DFT results

HSE06-D3(BJ)//r²SCAN+rVV10 predicts that the reaction O-H* + Hf(NMe2)4 → O-Hf(NMe2)3* + HNMe2 (Hf(NMe2)4 = tetrakis(dimethylamido)hafnium) at a full inhibitor layer of aniline (bound by aniline + OH* → C6H6N* + H2O; 3.6 per nm²) on wz-CoO(0001) with 5.7 bridging OH nm⁻², as a model of the native oxide on cobalt (1.40 nm² cell) (remark: not checked against measurements) has a transition-state energy referenced to the reactants at infinite separation of 0.56 eV and an E_TS − E_IS, with the adsorbed state as initial state (IS) of 1.43 eV. DD-PBE0 gives substitutional Cl on the O site in amorphous Ga-Zn-O (Ga:Zn = 2:1) (at an O site originally bonded to Ga at 1.82 Å, Ga at 1.84 Å, Zn at 1.95 Å, Fermi level at the conduction band minimum, against ½Cl2 and ½O2) (remark: a learned potential made the glass; not checked against measurements; one site in one model; includes a lasting rearrangement of the glass) an energy of formation for charge state +1 of 3.51 eV and an energy of formation for charge state -1 of 3.29 eV. HSE06 predicts that lanthanum on a lattice site in Ge-I (with the pure elements as reservoirs) (remark: an unsure finite-size correction; a hybrid suits this metal reservoir poorly; not checked against measurements) has a formation energy ΔE_f with the Fermi level at the center of the bandgap of 0.92 eV, a thermodynamically stable charge state at E_F = E_VBM + E_g/2 of 1 e, a defect formation energy at the valence band maximum (q = +1) of 0.54 eV and a defect formation energy at the valence band maximum (q = -1) of 1.34 eV. LAK on r²SCAN geometries predicts that a Zn atom (bonded to 5 O; 3.05 Å from the defect) at interstitial H (charge -1; as H on metal; nearest metals Zn at 1.7 Å, In at 2.0 Å, Ga at 2.4 Å, Zn at 3.0 Å and Ga at 3.1 Å) in a-InGaZnO₄ cooled at a rate of 3 × 10¹² K/s (remark: such values missed their lab check; a learned potential made the glass; usually not the lowest form at this charge) has a ⁶⁷Zn quadrupolar coupling constant C_Q of 12.5 MHz. ωB97M-V//ωB97X-D3(BJ) predicts that the gas-phase dissociation P(OMe)⁺ → P + OCH3⁺ (rearranged) (remark: not checked against measurements) has an E_diss at 0 K of 2.69 eV. transition-state theory on r²SCAN+rVV10 gives the reaction C5H7O2* + H2 → Hacac + H* at a full inhibitor layer of acetylacetone (enol) (bound by Hacac + NH2* → C5H7O2* + NH3; 3.4 per nm²) on amorphous Si₃N₄ with 4.3 NH₂ and 4.3 NH per 100 Å² of surface (1.16 nm² cell, gas at 10 Pa) (remark: this method missed its lab check on layers' densities and losses; its edge-sharing tetrahedra may be unusually reactive; one patch of a glass that a learned potential made; the slab has a lower form) an Arrhenius activation energy for desorption of the gaseous product at 250 °C of 0.59 eV, a base-10 logarithm of the Arrhenius A factor for release of the gaseous product from the surface, in s⁻¹, at 250 °C of 17.1 and a log10 k_des (k_des in s⁻¹) for the gaseous product at 250 °C of 11.5. HSE06 ΔSCF on r²SCAN+rVV10 geometries predicts that an O atom (in O2; bonded to O, and to As and Ga of the surface) of reacted O3 (split into O2 (on As and Ga) and O (on Ga)) on GaAs(110) (clean surface) (coverage 0.74 per nm²) (remark: not checked against measurements; other products may be lower; less sure, as electrons probably drifted into a level that the hole pulls down) has a core-level O 1s binding-energy shift (relative to O bonded to 2 O in gaseous O3) of -9.78 eV. optB88-vdW//rev-vdW-DF2 predicts that *CH₂OH → *CHOH + *H on RuAl(100) (Al-terminated) (remark: the same calculation in rev-vdW-DF2 missed its lab check) has a transition-state energy relative to the adsorbed reactant of 2.02 eV. one-shot HSE06 on r²SCAN+rVV10 orbitals and geometries gives an m-HfO₂ (001) slab in vacuum (P21/c, 6 cation layers) (with 2 H2O taken up on each face per 26 Å² cell) (remark: this method missed its lab check; sensitive to the arrangement of H; the k-mesh can miss a band edge) an ionization energy (IE) from the bulk VBM to the mean vacuum level of the two faces of 7.01 eV. r²SCAN ΔSCF on r²SCAN+rVV10 geometries gives bare MgO(100) an O 1s binding energy (interior line, about 2 Å deep, referenced to the vacuum level, calibrated to one measured line) of 533.87 eV. r²SCAN + Landauer transport predicts that the bcc W(110) / D023 Al3Zr(114) junction (listed from the bottom up, matched at 16:2 surface cells, strained by up to 1.6%, each crystal's close-packed rows turned from the last one's by 15°) (remark: this method missed its lab check on sharp joins of pure metals; an idealized interface) has a RA product of 2.68 fΩ m², a 1 − T̄ for electrons incident from the lower W (T̄ = mean transmission probability) of 72.7 %, an average electron reflection probability on incidence from the upper Al₃Zr of 43.2 % and a Landauer–Büttiker conductance per unit area of 0.2161 ×10¹⁵ S/m². rev-vdW-DF2//r²SCAN+rVV10 gives Al(NMe2)3 adsorbed on α-quartz SiO2(0001) with 9.7 geminal silanols per nm² (coverage 0.70 per nm², reacted: AlC6H20N3 (with H2 from the surface, on O)) (remark: the same calculation in r2SCAN+rVV10 missed its lab check; counts from the monomer, though the vapour can be largely dimers; other products may be lower) an E_ads for reactive adsorption from the gas phase (negative if exothermic) of -2.30 eV. r2SCAN gives an O atom (bonded to 2 In and 1 Ga at 1.83 to 2.13 Å) (the higher in coupling of 2 such) in a-In–Ga–Zn–O with cation ratio In:Ga:Zn = 10:1:1 (defect-free, quenched sample 1) (remark: such values missed their lab check; a learned potential made the glass) a C_Q(¹⁷O) of 4.66 MHz and an electric field gradient asymmetry parameter of 0.47. harmonic transition-state theory on optB88-vdW//rev-vdW-DF2 predicts that the reaction Ni(CH3CH(CH3)NC(CH3)NC(CH3)CH3)(iPr-amd)* → Ni(iPr-amd)* + CH3CH(CH3)NC(CH3)NC(CH3)CH3* on Ni-terminated δ-Ni2Si(100) (axes b < a < c) (iPr-amd: N,N'-diisopropylacetamidinate) (remark: the same calculation in rev-vdW-DF2 missed its lab check on barriers) has a 200 °C forward rate constant, log10(k/s⁻¹) of 10.9, a 300 °C forward rate constant, log10(k/s⁻¹) of 11.3, a 400 °C forward rate constant, log10(k/s⁻¹) of 11.5 and a base-10 logarithm of the per-site reverse rate constant in s⁻¹ at 300 °C and unit coverages of 2.8. PBEsol gives a Ti adatom on Mo(110) (remark: the same calculation in r2SCAN+rVV10 missed its lab check on barriers) an adatom migration barrier for hopping in the most favourable direction of 0.314 eV. r2SCAN predicts that the F-43m InP host with cadmium incorporated at 3.12% of the indium lattice positions (6.1×10²⁰ cm⁻³) (periodic array of neutral dopants, at the undoped r2SCAN+rVV10 lattice, no spin-orbit coupling) (remark: not checked against measurements) has a doped-to-undoped band velocity ratio at the Fermi surface, corrected for supercell band folding of 0.99, a Fermi-surface spectral weight of the unfolded band of 93 %, a fraction of the band's weight on cadmium at the Fermi surface of 2.7 % and a replaced-atom character of the undoped band at the Fermi surface of 0.8 %.